HSE06 gives B incorporated on the Si sublattice in high-pressure clinoenstatite (MgSiO3) (substituted fraction x = 1/8) a substitution energy of 3.96 eV.

HISS predicts that Ti4NO (space group I4_1md) has a computed energy gap of 0.00 eV.

r2SCAN predicts that As substituting for Te (next to 1 Cd, 3 Pb and 2 Sn) in Pb2CdSnTe4 (space group P2/m) (6.25% As) has an average bond length at the dopant site (6 nearest neighbors) of 2.976 angstrom.

HSEsol predicts that TiMo3 (010) (space group Cmmm) (4.5 Å slab) has a computed energy gap of 0.00 eV.

HSE06 gives LaAlWO6 (space group P312) an atomic volume of 12.7 Å^3/atom.

r2SCAN gives H substituting for O (next to 1 Ge) in Bi2Ge3O9 (space group P63/m) (1 in 18) a total spin moment per cell of 1 Bohr magnetons and a max. atomic spin moment m_s of 0.152 Bohr magnetons.

HSE06 predicts that LaS2 (100) (space group Pnma) (4.0 Å slab) has a mean nearest-neighbor separation of 2.528 angstrom, a film thickness measured between the outermost atomic centers of 2.902 angstrom and a minimum atomic pair distance r_min of 2.101 angstrom.

AM05 gives TaWCo4 (10-10) (space group P-3m1) (8.1 Å slab) a mean density of states in a window of roughly ±0.2 eV centred on E_F of 1.394 states/eV per atom.